Computed values

compound  symmetry  case  method  remark  result
O(2×2)/Ru(0001) surface with hcp-site O at 1/4 ML coverage  -  C atom (bonded to 3 H and C; 2.1 Å above the adsorbate-free surface's top heavy atom) of intact adsorbed acetylacetone (enol), coverage 0.99 per nm²  PBEsol ΔSCF on r²SCAN+rVV10 geometries  its lab check passed, but had no case like this  core-level C 1s binding energy (from the Fermi level, calibrated to one measured line) 284.57 eV
NiSi  Pnma  unsupported 1.17-nm-thick nanosheet with (010) faces, made, 7 atomic layers, 300 K, current along [001]  RPBE on rescaled r²SCAN geometries  not checked against measurements  ballistic conductance per width (Fermi level shifted by -0.2 eV) 7.21 G₀/nm; ballistic conductance per width (Fermi level shifted by -0.1 eV) 6.75 G₀/nm; ballistic conductance per width (Fermi level shifted by +0.1 eV) 7.33 G₀/nm; ballistic conductance per width (Fermi level shifted by +0.2 eV) 7.06 G₀/nm
β-Si3N4(0001) with 6.0 NH2 and 6.0 NH per nm²  -  band of the O-C stretch of CH3 bonded to O (one mode per cell) at the reacting site after the step N-H* + Hf(MeCp)2Me(OMe) → N-Hf(MeCp)2(OMe)* + CH4, 1.5 nm² cell  r²SCAN+rVV10  the product may have lower forms  mean length of the stretching bonds 1.397 Å; Cartesian force constant between the bond's two atoms (along the bond) 22.6 eV/Å²; share of the named motion in the band 71 %
B/P co-doped amorphous silica (3 B and 2 P per 14 Si, Si28B6P4O75 supercell)  -  one NO molecule, at one cell's bottleneck, in a ring of 5 Si, 1 B, 1 P and 7 O atoms, centred 1.95 Å from the nearest atom of the undisturbed glass, closest contact N to O 2.36 Å  r²SCAN+rVV10  the glass is a bond-switching model; the search can miss sites where the gas takes an electron or reacts  length of the hop over the barrier 4.7 Å; largest net move of an atom of the glass in the hop over the barrier 0.4 Å; barrier of that single hop from its shallower side (at coarser settings) 0.31 eV; barrier of that single hop from its deeper side (at coarser settings) 0.71 eV
non-crystalline In-Ga oxide of metal composition In:Ga = 3:1  -  O atom (neighbours Ga at 1.80 Å (which has 4 O), Ga at 1.90 Å (5 O), In at 2.04 Å (5 O); 3.96 Å from the defect) at interstitial H (charge -1; as H on metal; nearest metals Ga at 1.7 Å, In at 1.7 Å, Ga at 2.6 Å, In at 2.9 Å and In at 3.4 Å)  LAK ΔSCF on r²SCAN geometries  not checked against measurements; a learned potential made the glass; usually not the lowest form at this charge; includes a lasting rearrangement of the glass; without the cell's charged background, about 0.2 eV higher per unit of positive charge  core-level O 1s binding-energy shift (relative to its element's mean in the defect-free film) 0.02 eV
the aqueous cleavage of the Si-O bond of SiF3-OSi(OH)F2 (a cluster model of SiO2) by HF  -  3 further explicit waters, etchant at 1 mol/L, associative path  ωB97M-V/SMD//B3LYP-D4  this method missed its lab check  electronic energy of the third intermediate relative to the separated reactants (adduct) -77.4 kJ/mol; electronic energy of the fourth transition state relative to the separated reactants (Si-O breaks and H transfer) -55.4 kJ/mol; electronic energy of the product complex relative to the separated reactants -64.5 kJ/mol
the reaction MoCl4* + H* → MoCl3* + HCl* on Mo(321)  -  -  harmonic transition-state theory on rev-vdW-DF2  this method missed its lab check on barriers; probably too high; only an estimate, as no saddle converged; a reactant or product has no intact minimum  log10 of the forward rate constant in s⁻¹ (200 °C, per site at unit coverages) -15.9; log10 of the forward rate constant in s⁻¹ (300 °C, per site at unit coverages) -10.5; log10 of the forward rate constant in s⁻¹ (400 °C, per site at unit coverages) -6.8
wurtzite InN  -  N vacancy, charge +3, no free-carrier scattering, 1e20 defects/cm³, 300 K, relaxation-time approximation  PBEsol (partly with r²SCAN force constants) + T-matrix and Boltzmann transport  the same calculation in r2SCAN missed its lab check on dopants that give free carriers; the defect's scattering is probably a little low; the host's gap nearly or wholly closes in this functional; a lower structure may have been missed; this charge state may not be the stable one  phonon frequency (below which 50% of the heat is carried) 1.5 THz; phonon mean free path (below which 50% of the heat is carried) 120 nm
Ni atom inserted into amorphous Si3N4  -  charge +1, mean over cells  HSE06 on r²SCAN geometries  not checked against measurements; a learned potential made the glass; the guest binds to a flaw of the glass in some cells; a lower path may be missing  barrier to migrate 10 Å from its lowest site 2.48 eV
HN(CH3)2 adsorbed on the (110) facet of Mo5Si3 with Si as the terminating layer  -  -  rev-vdW-DF2  -  shortest bond from adsorbate N to surface Mo 2.37 Å; C-N bond length within the adsorbate 1.48 Å
Si(100)-(2×1):H surface (one H per dimer atom) after substitution of F for H at 1.7 sites/nm²  -  recoil ejection of F from the surface, kick along the outward normal to the F atom, which has 1 F-Si bond to the surface and is outermost, 1.18 nm² cell at 0 K  HSE06 on r²SCAN geometries  the same calculation in r2SCAN missed its lab check on differences between elements' cohesive energies  frozen-atom removal energy (to take neutral F far away with every atom frozen) 5.71 eV
one Li atom on free-standing pristine monolayer 1H-TaS2  -  at the transition state for passing through  rev-vdW-DF2  -  deformation energy of the sheet 1.50 eV
CH2C(O)CHCO adsorbed on Cu(111)  -  -  r²SCAN+rVV10//rev-vdW-DF2  the same calculation in rev-vdW-DF2 missed its lab check  formation energy (against CH4(g), H2O(g) and H2(g)) 6.77 eV
CF2 adsorbed on amorphous HfO2 with 6.7 OH per nm²  -  coverage 0.84 per nm², intact  r²SCAN+rVV10  not checked against measurements; partly dissociated, with a bond stretched by over 18%; one small patch, and a learned potential made the glass; at best metastable, as a reacted form is lower in r2SCAN+rVV10; a bond of the surface opens  adsorption energy (negative if bound) -1.76 eV
clean (10-10)-oriented GaN surface  -  Cl atom (in Cl3Hf; bonded to Hf, and to Ga of the surface; one of 2 alike) of the adsorbed product of the step HfCl4 → HfCl3* + Cl*, coverage 1.01 per nm²  HSE06 ΔSCF on r²SCAN+rVV10 geometries  its lab check passed, but had no case like this; the product may have lower forms  core-level Cl 2p3/2 binding energy (from the vacuum level of the adsorbate-free surface, calibrated to one measured line) 204.28 eV
zinc-blende GeSi  F-43m  Ba on Si's site  DD-RSH-CAM  a further charge may be stable; a charge may not be stable  lowest stable charge -2 e
bare W(110) surface versus an amorphous Si3N4 surface with 4.3 NH2 per nm² and 4.3 NH per nm²  -  initial uptake of methoxo(methyl)bis(methylcyclopentadienyl)hafnium after the inhibitor (dimethylamino)trimethylsilane (100 Pa; a full layer wherever it stays), precursor at 10 Pa  transition-state theory on rev-vdW-DF2//r²SCAN+rVV10 (no better than guessing on published processes)  this method missed its lab check on sticking probabilities; first steps on ideal surfaces, not a film's selectivity; one patch of a glass that a learned potential made; the slab has a lower form; this approach missed its lab check on selectivity; uptake on W(110) is rough  log10 of the uptake rate on W(110) over that on Si3N4 (150 °C) -2.0; log10 of the uptake rate on W(110) over that on Si3N4 (250 °C) -1.5; log10 of the uptake rate on W(110) over that on Si3N4 (350 °C) -1.2
ZnInGaO4  R3m  zirconium replacing indium, ordered model, charge +1  r²SCAN  -  on-site force constant of Zr (softest direction) 11.2 eV/Å²; on-site force constant of Zr (intermediate direction) 22.1 eV/Å²; on-site force constant of Zr (stiffest direction) 22.1 eV/Å²
W at the Σ3 symmetric tilt boundary with (112) boundary plane and [1-10] tilt axis in fcc Ir  -  one solute atom per 0.72 nm²  r²SCAN  not checked against measurements  free-surface segregation energy from a substitutional site in bulk Ir (negative if bound) (solute at its most stable site on either fracture surface) -0.18 eV
F on O's site in amorphous In-Ga-Zn oxide (In:Ga:Zn = 1:2:1)  -  at an O site originally bonded to Ga at 1.85 Å, Ga at 1.86 Å, In at 2.22 Å, Fermi level at the conduction band minimum, against ½F2 and ½O2  HSE06 (relaxed in HSE06)  a learned potential made the glass; not checked against measurements; one site in one model  formation energy (charge +1) -0.72 eV; formation energy (charge -1) 0.33 eV
gaseous VCl3I  -  -  PBE0-D3(BJ)  -  dipole moment 0.55 D; HOMO energy -7.76 eV; calculated HOMO-LUMO gap 3.02 eV; zero-point energy 13.2 kJ/mol; standard entropy at 298 K 391 J/(mol K); harmonic wavenumber of the strongest infrared band 483 cm-1
the gas-phase dissociative electron attachment e⁻ + TiHF3 → TiHF2⁻ + F  -  -  PBE0-D3(BJ)//ωB97X-D3(BJ)  not checked against measurements  thermochemical threshold energy at 0 K 4.67 eV
an O vacancy with added F near the interface of amorphous SiO2 on amorphous InGaZnO4 (model 2)  -  5.7 Å into the amorphous SiO2 from interface 1  HSE06  one site in one model; this method missed its lab check  isotropic Si-29 hyperfine coupling of the atom with the most spin (charge state 0) -1158.7 MHz
AlMe2Cl adsorbed on bare rutile TiO2(110)  -  coverage 0.87 per nm², intact  r²SCAN+rVV10  not checked against measurements; depends on the slab's thickness; counts from the monomer, though the vapour can be largely dimers  adsorption energy (negative if bound) -2.10 eV